Computed values

| formula | symmetry | case | functional | remark | result |
|---|---|---|---|---|---|
| Y6CSe5 | C2/m | (010) surface, 11.9 Å film | DFT (LDA) | - | D(E) averaged from about 0.2 eV below to about 0.2 eV above E_F 0.628 states/eV per atom |
| cubic Sn2Ti6O | Fm-3m | - | DFT-r2SCAN | - | D(E) averaged from about 0.2 eV below to about 0.2 eV above E_F 1.231 states/eV per atom |
| FeNi6 | R-3 | (10-11) surface, 4.1 Å film | HLE17 | - | D(E) averaged from about 0.2 eV below to about 0.2 eV above E_F 1.110 states/eV per atom; max. atomic spin moment m_s 3.117 Bohr magnetons |
| orthorhombic Ag2Au | Immm | (100)-oriented surface, t_film = 8.5 Å | DFT-PBEsol | doubtful | D(E) averaged from about 0.2 eV below to about 0.2 eV above E_F 0.310 states/eV per atom |